Computed values

Q: What does rev-vdW-DF2//r²SCAN+rVV10 give for the reaction O-SiMe2(NMe2)* + O3 → O-SiMe(NMe2)(OOOMe)* (oxidant's insertion; following O-H* + SiMe2(NMe2)2 → O-SiMe2(NMe2)* + HNMe2; the grafted Si is bonded to one O of the surface) on hydroxylated (101) surface of α-cristobalite SiO2, 4.9 OH nm⁻², all single silanols (slab model with a 1.63 nm² lateral cell) (remark: not checked against measurements)?
A: The E_ads before reaction (negative = bound) is -0.22 eV and the overall reaction energy, from the separated reactants to the product is -2.67 eV.

Q: What does r²SCAN+rVV10 give for the ligand transfer F* + Htfac → tfac* + HF (tfac = trifluoroacetylacetonate), which hands tfac to a top Zn atom (originally bonded to 4 F and 1 O) on fluorinated (10-10) facet of wurtzite-phase ZnO carrying 11.9 F per square nanometre (periodic surface cell, 1.34 nm² in area) (remark: not checked against measurements; the surface is metastable, as it has a lower form)?
A: The E_ads before reaction (negative = bound) is -1.12 eV, the ΔE_rxn (separated reactants → separated products) is -0.40 eV, the reaction energy from the separated reactants to the adsorbed products, before desorption is -0.85 eV, the E_des(product) is 0.45 eV and the net reaction energy including product desorption, relative to the separated reactants, for the lowest-energy surface form found is -0.51 eV.

Q: What does rev-vdW-DF2//r²SCAN+rVV10 give for the reaction GeH4(g) + H* → GeH3* + H2(g) (exchange with a surface group; the molecule's Ge atom gives one of its own H atoms to the leaving group, and takes the surface's) at a surface Ge atom on H-covered Ge(111) (1.25 nm² cell) (remark: not checked against measurements)?
A: The E_ads before reaction (negative = bound) is -0.13 eV, the ΔE_rxn from the separated reactants to the separated products is -0.47 eV, the reaction energy from separated reactants to adsorbed products, before desorption is -0.51 eV and the energy required to desorb the gaseous product is 0.04 eV.

Q: What does HSE06-D3(BJ)//r²SCAN+rVV10 with a ωB97M-V cluster correction give for the etch step (*Si)(*SiH)2Si• + COF2(g) → (*Si)(*SiH)2SiF + COF(g) (the dangling bond taking F from COF2) on Si(110) surface with each topmost Si atom bonded to one H atom (simulation box with 1.25 nm² in-plane area) (remark: not checked against measurements)?
A: The adsorption energy E_ads before reaction (negative = exothermic) is -0.17 eV, the ΔE (separated reactants → separated products) is -0.51 eV, the reaction energy from separated reactants to adsorbed products is -0.68 eV and the E_des of the gaseous product is 0.17 eV.